Computed values

α-cristobalite SiO2(101) with 4.9 single silanols per nm², band of the rock of CH3 bonded to N (mixed with the antisymmetric N-C stretch of CH3 bonded to N; the 3rd highest in wavenumber of 3 such; 6 modes per cell) at the reacting site after the step Mg-O-H* + Hf(NMe2)4 → Mg-O-Hf(NMe2)3* + HNMe2 (earlier: MgCp2 binds at O-H and loses Cp as CpH, then H2O replaces the grafted group's Cp with OH, releasing CpH), 1.6 nm² cell | r2SCAN+rVV10 (remark: such values missed their lab check in r2SCAN+rVV10; the product may have lower forms) | intensity-weighted ⟨ν̃_harm⟩: 1075 cm⁻¹ | harmonic wavenumber with deuterium substituted for hydrogen: 831 cm⁻¹
H2S/zb-ZnS(110) (one molecule per top-layer Zn, 1/3 dissociated into SH and H), band of the wag of SH2 bonded to Zn (mixed with the rock of SH2 bonded to Zn; the higher in wavenumber of 2 such; one mode per cell) at the reacting site before the step S-H* + HfCl4 → S-HfCl3* + HCl, cell area 1.2 nm² | rev-vdW-DF2 | harmonic normal-mode frequency: 610 cm⁻¹
bare Rh(111) surface, band of the antisymmetric Si-C stretch of CH3 bonded to Si (mixed with the rock of CH3 bonded to Si; 2 modes per cell) at the reacting site after the step SiMe3(NMe2) → SiMe3* + NMe2*, cell area 1.0 nm² | rev-vdW-DF2 (remark: such values missed their lab check in r2SCAN+rVV10; the product may have lower forms) | intensity-weighted ⟨ν̃_harm⟩: 642 cm⁻¹
hydroxylated m-HfO2(-111) with 2.3 terminal and 2.3 bridging OH groups per nm², band of the O-H stretch of hydrogen-bonded OH bonded to two Hf (3 modes per cell) at the reacting site before the step O-H* + TiCl4 → O-TiCl3* + HCl, cell area 1.3 nm² | r2SCAN+rVV10 (remark: such values missed their lab check in r2SCAN+rVV10) | intensity-weighted ⟨ν̃_harm⟩: 3109 cm⁻¹ | harmonic wavenumber with deuterium substituted for hydrogen: 2268 cm⁻¹
uncovered AlN(10-10), gain peak (mostly the antisymmetric C-H stretch of CH3 bonded to N; the 3rd highest in wavenumber of 4 such) in the infrared difference spectrum (after less before, reacting groups only, field normal to the surface, 20 cm-1 line width) of the step Hf(NMe2)4 → Hf(NMe2)3* + NMe2*, cell area 0.9 nm² | r2SCAN+rVV10 (remark: the product may have lower forms) | harmonic normal-mode frequency: 2979 cm⁻¹
bare W(110) surface, band of the bend of CH bonded to two C and Ru (the 5th highest in wavenumber of 6 such; 2 modes per cell) at the reacting site after the step RuCp2 → Ru(C5H5)* + C5H5*, cell area 1.1 nm² | r2SCAN+rVV10 (remark: such values missed their lab check in r2SCAN+rVV10; the product may have lower forms) | intensity-weighted ⟨ν̃_harm⟩: 884 cm⁻¹ | harmonic wavenumber with deuterium substituted for hydrogen: 708 cm⁻¹
bare Al(111) surface, band of the antisymmetric C-H stretch of CH3 bonded to N (the higher in wavenumber of 2 such; 10 modes per cell) at the reacting site after the step Hf(NMe2)4 → Hf(NMe2)3* + NMe2*, cell area 1.1 nm² | r2SCAN+rVV10 (remark: such values missed their lab check in r2SCAN+rVV10; the product may have lower forms) | intensity-weighted ⟨ν̃_harm⟩: 3031 cm⁻¹ | fundamental frequency in the Morse oscillator model: 2896 cm⁻¹ | harmonic wavenumber with deuterium substituted for hydrogen: 2244 cm⁻¹
β-Si3N4(0001) (NH2: 6.0 nm⁻², NH: 6.0 nm⁻²), band of the symmetric N-H stretch of NH2 bonded to Si (one mode per cell) at the reacting site after the step N-H* + HfCl4 → N-HfCl3* + HCl, cell area 1.5 nm² | PBEsol (remark: such values missed their lab check in r2SCAN+rVV10; the product may have lower forms) | harmonic normal-mode frequency: 3453 cm⁻¹
3C-carborundum, H–vacancy complex (H_i–V_C), 3C polytype, charge +1, Cs but nearly C2v symmetry, local vibrational mode: the 2nd highest of 2, a bend or wag of H across its bonds to Si and Si | RPBE at r2SCAN's lattice (remark: may lie within the host's longitudinal optical band) | harmonic frequency calculated in the 90-atom host supercell with one k-point: 975 cm⁻¹
2H-tungsten(IV) selenide, Re–N complex (Re_W–N_Se), 2H polytype, at the measured lattice, charge 0, Cs symmetry, local vibrational mode: the highest of 4 | HSE06 | mode frequency (harmonic): 581 cm⁻¹
cubic yttrium sesquioxide, H–Ge complex (H_i–Ge_Y), charge +2, C1 symmetry, local vibrational mode: the highest of 3 found about its light atoms, mainly a stretch of O-H | HSE06 at r2SCAN's lattice (remark: rough, as the stretch pulls hard on its neighbours) | mode frequency (harmonic): 3392 cm⁻¹
bixbyite scandium sesquioxide, vacancy–N complex (V_O–N_O), charge -1, C1 symmetry, local vibrational mode: the only one | HSE06 at r2SCAN's lattice (remark: its lab check passed, but had no case like this; may lie within the host's longitudinal optical band) | mode frequency (harmonic): 725 cm⁻¹